Calculations on elemental selenium (space group #63) with r2SCAN+rVV10 yield a median of the optical transition energies of 2.717 eV.
With DFT-PBEsol, we obtain for PbPt6Ta (space group #123) (remark: without LO-TO splitting) a top zone-centre optical mode of 177 1/cm.
Calculations on ordered Hf0.5Zr0.5IrCoIn (space group #115) (-2.4% biaxial strain parallel to (001), zero out-of-plane strain) with DFT-PBEsol yield a calculated energy band gap of 0.0 eV.
Calculations on Xe (space group P63/mmc) (at 1.5 GPa) with DFT (LDA) yield a lowest Γ-point phonon frequency excluding acoustic modes (imaginary reported as negative) of 35.79 1/cm.
Calculations on iridium(IV) selenide (space group #166) with r2SCAN+rVV10 (remark: doubtful: the average over energy may be far from the value at the Fermi level itself, and can even change the other way) yield a near-Fermi-level density of states (DOS, window half-width ≈ 0.2 eV) of 0.882 states/eV per atom.
With MACE-MPA-0 (machine-learned potential), we obtain for Mg3CaGe8O20 (space group #6) an atomic volume of 11 A^3/atom.
With TASK, we obtain for CH2ClI (space group #33) (remark: doubtful) a m_e* of 2.02 m0.
With DFT (r2SCAN), we obtain for AlBN2 (space group P3m1) a lattice parameter a of 2.857 Å, a length of lattice vector c of 4.648 Å, a crystallographic density D_x of 3.325 g/cm^3 and a mean NN distance of 1.642 Å.
With GFN1-xTB (tight binding), we obtain for Mo3S4Se2 (space group #8) (under biaxial strain of +3% in the (001) plane) (remark: doubtful: it relaxed to a cell whose proportions differ from the given one's by over 8%) a calculated E_g (direct) of 1.208 eV.
Calculations on FeAcNaH6 (space group #156) with mBEEF yield a ΔE_f of -0.4 eV atom⁻¹.
With r2SCAN+rVV10, we obtain for InZr2N MAX phase (under biaxial strain of -1.6% in the (0001) plane) an atomic volume of 17 A^3/atom.
With MACE-MPA-0 (machine-learned potential), we obtain for chalcopyrite cadmium silicon diarsenide (space group #122) (pressure: 4 GPa) an atomic volume of 23 A^3/atom.
With PBE0, we obtain for Y2SnTe4 (space group P-1) (P-1 order) (remark: doubtful: it includes the strain energy of another functional's geometry) a relative energy vs. C2/m ordering of 4.026 meV per atom.
Calculations on ZrHfGa4 (space group P6/mmm) with rev-vdW-DF2 yield a near-Fermi-level density of states (DOS, window half-width ≈ 0.2 eV) of 0.179 states/eV per atom.
Calculations on PNO2F6 (space group C2/m) (at 2 GPa) with r2SCAN+rVV10 yield a calculated energy band gap of 4.1 eV.
Calculations on cubic BaZrO3 (space group Pm-3m) (-3% biaxial strain in the (110) plane) with DFT-PBEsol yield a lowest Γ-point phonon frequency excluding acoustic modes (imaginary reported as negative) of 26.61 1/cm, an ε_∞ (isotropic average) of 4.952 and a n_∞ (orientational average) of 2.225. Measurements on unstrained BaZrO3 (Pm-3m) find an electronic permittivity of 4.
With PET-MAD-S 1.6 (machine-learned potential), we obtain for ordered Hg0.4Cd0.6Se (space group #160) an atomic volume of 29 A^3/atom.
With DFT-PBEsol, we obtain for SrCaGe4O10 (space group P1) an atomic volume of 12 A^3/atom.
Calculations on ReRb2CsO4 (space group #82) with PET-OMAD-S (machine-learned potential) yield an atomic volume of 21 A^3/atom.
With DFT (r2SCAN), we obtain for Ga6InAs3Sb4 (space group #160) (-3% biaxial strain parallel to (0001), zero out-of-plane strain) a calculated energy band gap of 0.0 eV.
With DFT-PBEsol, we obtain for ordered Cd0.5Zn0.5Te (space group #156) an atomic volume of 31 A^3/atom.
Calculations on Mg2GeO4 (space group I-42d) (-3% biaxial strain in the (001) plane) with DFT (r2SCAN) yield a strain energy of 8.278 meV per atom and an average in-plane normal stress (+ tensile, − compressive) of -3.177 GPa.
Calculations on Sn3NbSe7Te (space group #156) with DFT (r2SCAN) yield a calculated energy band gap of 0.0 eV.
With PET-OMat-S (machine-learned potential), we obtain for FeAl5V2 (space group #65) an atomic volume of 14 A^3/atom.
Calculations on Au3Ni5 (space group #65) with DFT (r2SCAN) yield a net magnetic moment μ of 0.4 μ_B/atom.
With PET-MAD-S 1.6 (machine-learned potential), we obtain for BSiSbN4 (space group R3) a ΔE_f of -0.4 eV atom⁻¹.
With rev-vdW-DF2, we obtain for TiTa2S2Se4 (space group P3m1) an atomic volume of 22 A^3/atom.
Calculations on NiMnCoFe3 (space group #99) (+1.6% biaxial strain parallel to (001), zero out-of-plane strain) with PBEsol+SOC yield a net magnetic moment μ of 1.9 μ_B/atom.
With rMS-RPBEl, we obtain for AuIr3 (space group #139) (lattice parameters set to Ir3Rh values) (remark: doubtful) a mean magnitude of the group velocity on the Fermi surface of 4.278 10⁵ m/s.
Calculations on AlScGe2O7 (space group C2) with revTPSS (remark: doubtful: it includes the strain energy of another functional's geometry) yield a ΔE_f of -2.4 eV atom⁻¹.
Calculations on Mo3Ti (space group #166) (under biaxial strain of -3% in the (11-20) plane) with DFT (r2SCAN) yield a near-Fermi-level density of states (DOS, window half-width ≈ 0.2 eV) of 0.790 states/eV per atom, a mean magnitude of the group velocity on the Fermi surface of 5.307 10⁵ m/s, a strain energy of 32.24 meV per atom and an average in-plane normal stress (+ tensile, − compressive) of -10.66 GPa.
With SOGGA11, we obtain for ordered In0.2Al0.8P0.8As0.2 (space group #44) a bulk elastic modulus of 81 GPa.